- amorphous InGaZnO4 of low density (5.24 g/cm³), Ga atom (bonded to 4 O at 1.81 to 1.91 Å), defect-free, quenched sample 2: LAK on r2SCAN geometries (remark: such values missed their lab check; a learned potential made the glass) ⁷¹Ga quadrupole coupling constant (C_Q) 21.1 MHz